First-principles data

alpha-Al2O3 [R-3c], vanadium (V, which isn't a vacancy) on Al's site, charge 0, spin 1, about C3 symmetry, nucleus: V with 6 O at 1.94 to 2.03 Å, part of the defect and with the most spin
functional: r²SCAN on HSE06 geometries
remark: transition-metal guests' couplings missed their lab check; the orbital term is left out, and may be large
isotropic hyperfine constant a_iso of vanadium-51: -100 MHz
axial anisotropy (A∥ − A_iso)/2 of the ⁵¹V hyperfine tensor: -32.2 MHz

amorphous solid Ti45Al30N25, prepared by the melt-quenching technique
functional: r²SCAN on PBEsol geometries
remark: a learned potential made the glass
DOS at the Fermi level: 0.52 states/(eV atom)

H-covered Ge(110) with one adatom bound to each topmost Ge, etch step (*Ge)(*GeH)2Ge• + C2F6(g) → (*Ge)(*GeH)2GeF + CF3(CF2)(g) (the dangling bond taking F from C2F6), 1.36 nm² surface cell
functional: transition-state theory on RPBE//r²SCAN+rVV10
remark: r2SCAN+rVV10 missed its lab check on barriers; semilocal DFT tends to lower or remove radicals' barriers
log₁₀ of the barrier-crossing rate (s⁻¹ per free site) from the gas phase at 25 °C and 1 Torr: -19.8
log₁₀ of the barrier-crossing rate (s⁻¹ per free site) from the gas phase at 250 °C and 1 Torr: -10.3
log₁₀ of the barrier-crossing rate (s⁻¹ per free site) from the gas phase at 600 °C and 1 Torr: -5.0

copper dialuminide (CuAl2) [I4/mcm], added Al atom, having replaced one Cu by kick-out, that Cu pushed off its site
functional: r²SCAN + defect scattering theory
remark: not checked against measurements; less reliable, as a host atom has left its site
direction-averaged residual resistivity per atomic percent in the dilute limit: 5.47 μΩ cm per at.%
a-axis residual resistivity per atomic percent in the dilute limit: 5.99 μΩ cm per at.%
Δρ0,c per at.% in the dilute limit: 4.43 μΩ cm per at.%

N diffusion toward the surface at the Si-terminated (021) face of C49-phase TiSi2, axes a < c < b, 1.2 N atoms/nm², from its most stable site up to 2.37 Å deep to that on the surface
functional: BEEF-vdW + harmonic transition-state theory on rescaled rev-vdW-DF2 geometries and vibrations
remark: not checked against measurements; the real surface would probably be partly covered by its own adatoms
log₁₀[k(200 °C)/s⁻¹]: 3.9
log₁₀[k(300 °C)/s⁻¹]: 5.5
log₁₀[k(400 °C)/s⁻¹]: 6.7

ZnF2(110) with a single ZnF2 unit added, reaction Zn(Me2amd)2* → Zn(Me2amd)2(g) (Me2amd = N,N'-dimethylacetamidinate) at the added Zn atom (originally bonded to 5 F), 1.65 nm² surface cell
functional: RPBE//r²SCAN+rVV10
remark: not checked against measurements
energy to desorb the etch product: -0.07 eV

hydroxylated monoclinic HfO2(-111) surface (2.3 terminal OH/nm², 2.3 bridging OH/nm²), C atom (bonded to 3 H and N; one of 4 alike) of intact adsorbed SiH2(NMe2)2, surface coverage 0.76 nm⁻²
functional: PBEsol ΔSCF on r²SCAN+rVV10 geometries
remark: its lab check passed, but had no case like this; a bond of the surface opens
C 1s binding energy (referenced to the vacuum level of the adsorbate-free surface, calibrated to one measured line): 290.43 eV

layered hexagonal (held flat) Zn0.67Mg0.33O with Ga on 4.17% of the cation sites and compensating vacancies on 2.08% of the cation sites, stress-free, one quasi-random Zn29Mg16Ga2O48 cell
functional: r²SCAN+rVV10
remark: not checked against measurements
relative energy (wurtzite phase = 0): 24.8 meV per formula unit

CaF2 [Fm-3m], vacancy of Ca next to interstitial F, in its lowest form at each charge
functional: HSE06 hybrid DFT
remark: not checked against measurements
relaxation volume in charge state 0: 12.9 Å3

As dangling bond with one As, one Ga and one In back-bond near the Al2O3/As-terminated In0.5Ga0.5As(001) interface, 1.4 Å into the In0.5Ga0.5As from interface 2, the lower As-terminated (001) face of In0.5Ga0.5As against Al2O3, total charge 0, reaction: among the atoms of As• + H2S, a step that forms As-S
functional: r²SCAN+rVV10
remark: one path at one site in one model; a more direct path may be much lower; a doubtful saddle; no saddle lies above both ends; not checked against measurements
reverse barrier: 0.31 eV

amorphous Ga-Zn oxide (Ga:Zn = 5:1), O atom (bonded to 3 Ga; to 2 Ga and 1 Zn without the defect; 3.95 Å from the defect) at interstitial H (charge +1; as a hydroxyl; nearest metals Ga at 2.5 Å, Ga at 2.6 Å, Ga at 2.6 Å, Ga at 2.7 Å and Ga at 3.3 Å)
functional: r2SCAN meta-GGA
remark: such values missed their lab check; a learned potential made the glass; includes a lasting rearrangement of the glass
C_Q(¹⁷O): 5.15 MHz
asymmetry parameter of the nuclear quadrupole interaction: 0.27

slab of Pca2_1 ZrO2(111) in contact on both sides with the (111) surface of short-circuited palladium electrodes, 6 cation layers, mismatch taken up by straining the fcc Pd, abrupt interfaces, no domain walls, P = 0 taken at cubic fluorite
functional: TASK on r²SCAN+rVV10 geometries
remark: not checked against measurements
electric field across the film thickness (negative when opposing the polarisation): -1.1 MV/cm

transition state of the gas-phase abstraction Rh(EtCp)(CO)2 + CH3 → Rh(cyclo[C(CH2CH2)CHCHCHCH])(CO)2 + CH4, via the spin-doublet route
functional: ωB97X-D3(BJ)
breaking carbon–hydrogen bond distance: 1.33 angstrom
C-H Mayer bond order (breaking bond): 0.52
r(C–H) for the bond being formed: 1.36 angstrom
C–H Mayer bond order (forming bond): 0.55

amorphous InGaZnO_x (In/Ga/Zn molar ratio 1/1/4), O atom (bonded to 1 In, 2 Ga and 1 Zn; to 1 In and 2 Ga without the defect; 2.63 Å from the defect) at interstitial H (charge +1; as a hydroxyl; nearest metals Zn at 2.4 Å, Ga at 2.4 Å, Zn at 2.6 Å, In at 2.7 Å and Ga at 2.8 Å)
functional: r2SCAN meta-GGA
remark: such values missed their lab check; a learned potential made the glass; includes a lasting rearrangement of the glass
C_Q(¹⁷O): 4.01 MHz
asymmetry parameter of the nuclear quadrupole interaction: 0.45

decomposition of surface-bound SiH2Cl2 to surface-bound SiH2Cl and Cl on Si-terminated NiSi2(111) bearing an Cl precoverage of 8.7 per nm², surface cell area 1.15 nm²
functional: r²SCAN+rVV10//rev-vdW-DF2
remark: the same calculation in rev-vdW-DF2 missed its lab check on clean surfaces' barriers; the surface itself rearranges; the barrier may be too high, as the path starts above the reactants' lowest state; the layer rearranges into a higher form than its reference, and a lower one may exist
intrinsic activation energy of the surface step, from the adsorbed reactant: 3.36 eV

ZrSSe (Se-Zr-S from the top) on HfSe2 in the AbC BcA stacking, bottom-up stacking notation, uppercase anions, strained into a commensurate 1×1 cell
functional: DFT-LDA
remark: not checked against measurements; rough, as the gap is nearly or fully closed
absolute VBM position (referenced to the vacuum above): -5.672 eV
energy of the conduction band bottom with the top-side vacuum level set to zero: -5.597 eV